Simulation summary

CuIrHf (Cmcm) by HSE06 => ΔH_f -0.69 eV per atom
SnNa₂S₂Te (Imm2) by PBEsol+D3(BJ)-ATM => ΔH_f -0.73 eV per atom
Ga5Al3Te3Se5 (P3m1) by rev-vdW-DF2 => ΔH_f -0.50 eV per atom
Ga₂NbZr₃C₂ (P-3m1), ordered P-3m1 structure with 0% unlike-atom pairs by OFR2 (remark: doubtful: it includes the strain energy of another functional's geometry) => ΔH_f -0.77 eV per atom
Ru₄VSc₃ (R-3m) by OFR2 (remark: doubtful: it includes the strain energy of another functional's geometry) => ΔH_f -0.50 eV per atom
Ti2AlC (R3m) by PBEsol => ΔH_f -0.75 eV per atom
AlMg₂SbN₄ (Pmn2₁) by SevenNet-l3i5+D3(BJ) (machine-learned potential) => ΔH_f -0.78 eV per atom
LuHBrI (P3m1) by rev-vdW-DF2 => ΔH_f -1.50 eV per atom
HfTeF₂ (Pmmn) by r2SCAN => ΔH_f -2.64 eV per atom
Hf4NiGaN2 (P-6m2) by WC (remark: doubtful: it includes the strain energy of another functional's geometry) => ΔH_f -1.23 eV per atom
SnMgTe₂ (P4/nmm) by LDA (remark: doubtful: it includes the strain energy of another functional's geometry) => ΔH_f -0.56 eV per atom
Al₆AuNiPt₂ (P3m1) by PBEsol => ΔH_f -0.75 eV per atom
Ta₃TiSi₂C₆ (P3m1) by BLYP (remark: doubtful: it includes the strain energy of another functional's geometry) => ΔH_f -0.19 eV per atom
Ti₂SeS (P-3m1) by SOGGA (remark: doubtful: it includes the strain energy of another functional's geometry) => ΔH_f -1.39 eV per atom
Cu₂Pt₆Ca₃Ba (R3m) by r2SCAN => ΔH_f -0.81 eV per atom
Sc2GeSe (C2/c) by SevenNet-l3i5 (machine-learned potential) => ΔH_f -1.26 eV per atom
CrCu3 (Pmmn) by PBEsol (remark: not the ground state) => ΔH_f 0.27 eV per atom
C14H24Sn2 (C2/m) by r2SCAN+D3(BJ) => ΔH_f -0.04 eV per atom
ZrSe2 (P4/nmm) by LDA (remark: doubtful: it includes the strain energy of another functional's geometry) => ΔH_f -1.13 eV per atom
MoNiH₆ (R-3m) by HSE06 => ΔH_f 0.38 eV per atom
GaB₃N₃P (Imm2) by r2SCAN+D3(BJ) (remark: doubtful: it relaxed to a cell whose proportions differ from the given one's by over 8%) => ΔH_f -0.37 eV per atom
Sn₂Hg₂STe₃ (Pmmm) by AM05 => ΔH_f -0.18 eV per atom
Rb₂Cs₂TeSe (Aem2) by r2SCAN => ΔH_f -1.24 eV per atom
PbLi₂I₄ (Imma) by PBEsol => ΔH_f -1.08 eV per atom
Y₂Sr₂O₂S₃ (C2/m) by MACE-MPA-0 (machine-learned potential) => ΔH_f -2.60 eV per atom
Mn₅Ge₃ (I4/mcm) by PBEsol (remark: doubtful: the reference from which the result counts may be unsound) => ΔH_f -0.09 eV per atom
Bi₂Ba₅O₂ (P4/mmm) by MS-B86bl => ΔH_f -1.66 eV per atom
Ge₂SnTe₄ (C2/m) by MS-B86bl (remark: doubtful: it includes the strain energy of another functional's geometry) => ΔH_f -0.08 eV per atom
YNiAlGa (Cmc21) by WC (remark: doubtful: it includes the strain energy of another functional's geometry) => ΔH_f -0.68 eV per atom
SbAsSe (P4/nmm) by PBEsol => ΔH_f 0.02 eV per atom
AlY₂Si (Amm2) by MS1 => ΔH_f -0.70 eV per atom
CoFeVGe (P4mm) by MACE-MPA-0 (machine-learned potential) => ΔH_f -0.15 eV per atom